compound & system & theory & remark & lower bound on the base-10 logarithm of the uptake rate on Cu(111) relative to SiOCH at 150 °C & lower bound on the base-10 logarithm of the uptake rate on Cu(111) relative to SiOCH at 250 °C & lower bound on the base-10 logarithm of the uptake rate on Cu(111) relative to SiOCH at 350 °C & upper limit of the common logarithm of the uptake rate on Cu(111) divided by that on SiOCH, 150 °C & upper limit of the common logarithm of the uptake rate on Cu(111) divided by that on SiOCH, 250 °C & upper limit of the common logarithm of the uptake rate on Cu(111) divided by that on SiOCH, 350 °C \\
\hline
clean Cu(111) vs. methylated amorphous SiO$_2$ as a proxy for SiOCH, with Si-CH$_3$ and OH densities of 2.8 and 1.4 nm⁻² & initial uptake of HfCl4 after the inhibitor 3-hexyne (100 Pa; a layer with a one-molecule gap in each cell wherever it stays), precursor partial pressure 10 Pa & transition-state theory on optB88-vdW//r²SCAN+rVV10 (no better than guessing on published processes) & r2SCAN+rVV10 missed its lab check on sticking probabilities; first steps on ideal surfaces, not a film's selectivity; one patch of a glass that a learned potential made; the limits are for a further step that takes 1 s or no time; the slab may have a lower form; this approach missed its lab check on selectivity & -8.0 & -9.0 & -9.5 & 0.1 & 0.5 & 1.0 \\